Compound; Space group; System; Theory; Remark; Lowest frequency of resonant phonon scattering, identified from phase shifts, sharp or broad [THz]
wurtzite GaN; P63mc; interstitial Al, charge +3; PBEsol (partly with r²SCAN force constants) + T-matrix; "not checked against measurements; the defect's scattering is probably a little low; a charged defect's resonance can depend on the cell's size"; 3.1
3C-SiC; F-43m; Bi on Si's site, charge +1; r²SCAN + T-matrix; "not checked against measurements; the defect's scattering is probably a little low; a charged defect's resonance can depend on the cell's size"; 3.6
MgO; Fm-3m; N on O's site, neutral, 1 unpaired electron; HSE06 (partly with r²SCAN force constants) + T-matrix; "not checked against measurements; leaves out scattering by the defect's spin or reorientation; the change in the bonds probably reaches beyond the atoms calculated"; 11
zinc-blende BP; -; substitutional copper on the boron site, charge -2; PBEsol (partly with r²SCAN force constants) + T-matrix; "not checked against measurements; from a small supercell, whose images affect the defect strongly"; 4.3